PET-OMat-S+D3(BJ) (machine-learned potential) gives a neutral I vacancy in Cs3RbBr2I2 in R-3m (32-atom cell, from the pure elements) an E_f of 3.5 eV. PBEsol gives a sheet of scacchite (MnCl2) in R-3m (3 layers) (remark: not the ground state) a maximum spin magnetic moment on a single atom of 4.375 μ_B. rSCAN predicts that the (110) surface of Ge in Ia-3 (7.4 Å film, hydrogen-capped) has a theoretical smallest direct gap of 0.774 eV. r2SCAN gives the (110) facet of monoclinic AgCuIn6 in C2/m, No. 12 (film 7.8 angstroms in thickness) a theoretical band gap Eg of 0.0 eV. PBE gives a neutral In-on-As antisite in In2NAs in R3m (28-atom cell) an average nearest-neighbor outward relaxation at the defect site of -0.275 angstrom and a greatest distance moved by any host atom of 0.884 angstrom. r2SCAN+SOC gives a neutral sulfur vacancy defect (Vac_{S}) (next to 6 Lu) in cubic Lu3ScS4 in Pm-3m, No. 221 (32-site supercell) a density of states N(E) averaged over approximately EF ± 0.4 eV of 0.481 states/eV per atom. SevenNet-l3i5 (machine-learned potential) gives orthorhombic Hf3Ni2Si3 in Cmcm, No. 63 a ΔHf of -0.9 eV atom⁻¹. revPBE gives the (111) facet of fcc rhodium metal (film 10.9 angstroms in thickness) (remark: doubtful: the k-mesh, or the interpolation on it, may be too coarse) a density of states N(E) averaged over approximately EF ± 0.2 eV of 1.528 states/eV per atom.